1. Sc3ZnAl3Ge2 (space group P31m), Si substituting for Ge, 1 in 6: r2SCAN ΔE<sub>sub</sub> 0.10 eV
2. AlCd<sub>2</sub>AgO<sub>4</sub> (space group No. 121), Zn<sub>Cd</sub>, 1 of 8 replaced: r2SCAN ΔE<sub>sub</sub> -0.80 eV
3. Ni<sub>2</sub>ScGe<sub>2</sub> (space group No. 139), Hf<sub>Sc</sub>, 1 of 5 replaced: PET-OMat-S (machine-learned potential) ΔE<sub>sub</sub> 0.56 eV
4. Bi<sub>3</sub>Sr<sub>5</sub> (space group No. 193), K<sub>Sr</sub> (14-fold site), 1 of 20 replaced: SevenNet-l3i5 (machine-learned potential) ΔE<sub>sub</sub> 0.56 eV
5. copper cadmium germanium selenide (space group No. 7), Ag<sub>Cd</sub>, 1 of 4 replaced: PBEsol ΔE<sub>sub</sub> 0.90 eV
6. CaMgY2Au4 (space group R-3m), Zr substituting for Ca, 1 in 4: PBEsol ΔE<sub>sub</sub> 0.46 eV
7. ordered Hf<sub>0.5</sub>Zr<sub>0.375</sub>Ti<sub>0.125</sub> (space group No. 31), Nb<sub>Zr</sub> (site 1 of 2), 1 of 12 replaced: r2SCAN-L (remark: doubtful: it includes the strain energy of another functional's geometry) ΔE<sub>sub</sub> 0.51 eV
8. Ga<sub>6</sub>NP<sub>3</sub>As<sub>2</sub> (space group No. 6), Zn<sub>Ga</sub> (site 5 of 6), 1 of 12 replaced: PBEsol ΔE<sub>sub</sub> 0.37 eV
9. tetragonal SrTiO3 (space group I4/mcm), Rh substituting for Ti, 1 in 8: MACE-MPA-0 (machine-learned potential) ΔE<sub>sub</sub> 7.54 eV
10. Pd2Ni2GeSi (space group P4mm), Co substituting for Ni, 1 in 8: r2SCAN ΔE<sub>sub</sub> 0.37 eV
11. Al3P2Sb (space group P3m1), As substituting for P (site 1 of 2), 1 in 18: PET-MAD-S 1.6 (machine-learned potential) ΔE<sub>sub</sub> 0.14 eV
12. HgCuAgGeS<sub>4</sub> (space group No. 82), Cl<sub>S</sub>, 1 of 16 replaced: PBEsol+D3(BJ) (remark: doubtful: it includes the strain energy of another functional's geometry) ΔE<sub>sub</sub> 0.89 eV
13. AgAu<sub>3</sub>Cs<sub>4</sub> (space group No. 25), Zn<sub>Ag</sub>, 1 of 4 replaced: HSE06 (remark: doubtful: it includes the strain energy of another functional's geometry) ΔE<sub>sub</sub> -0.03 eV
14. VCo (space group No. 221), Mn<sub>Co</sub>, 1 of 16 replaced: r2SCAN (remark: doubtful) ΔE<sub>sub</sub> 0.17 eV
15. Bi<sub>5</sub>SbS<sub>4</sub>Te<sub>5</sub> (space group No. 156), N<sub>S</sub> (site 1 of 4), 1 of 12 replaced: HSE06+D3(BJ) (remark: doubtful) ΔE<sub>sub</sub> 3.25 eV
16. 3R-silver aluminum oxide, Se<sub>O</sub>, 1 of 26 replaced: r2SCAN ΔE<sub>sub</sub> 5.34 eV
17. Ru<sub>2</sub>CaBa<sub>3</sub>O<sub>9</sub> (space group No. 194), Mo<sub>Ru</sub>, 1 of 4 replaced: r2SCAN (remark: not the ground state) ΔE<sub>sub</sub> -4.23 eV
18. Zn<sub>3</sub>BeTe<sub>4</sub> (space group No. 121), As<sub>Te</sub>, 1 of 16 replaced: PBEsol ΔE<sub>sub</sub> 1.12 eV
19. Ge<sub>2</sub>As<sub>2</sub>Te<sub>5</sub> (space group No. 164), Ag<sub>Te</sub> (next to 3 As), 1 of 20 replaced: LDA (remark: doubtful: it includes the strain energy of another functional's geometry) ΔE<sub>sub</sub> 1.10 eV
20. ZrS (space group P4/nmm), Mg substituting for Zr, 1 in 16: r2SCAN (remark: doubtful) ΔE<sub>sub</sub> 0.61 eV
21. AuBe<sub>12</sub> (space group No. 139), Cd<sub>Au</sub>, 1 of 4 replaced: SevenNet-l3i5 (machine-learned potential) ΔE<sub>sub</sub> 1.10 eV
22. Zr<sub>3</sub>MgN (space group No. 221), P<sub>N</sub>, 1 of 8 replaced: r2SCAN ΔE<sub>sub</sub> 2.45 eV
23. RuO2 (space group Pa-3), Pt substituting for Ru, 1 in 8: LDA (remark: doubtful: it includes the strain energy of another functional's geometry) ΔE<sub>sub</sub> 1.58 eV
24. Ti2Pd3Ag (space group P4mm), Zn substituting for Ag, 1 in 4: PBEsol ΔE<sub>sub</sub> -0.63 eV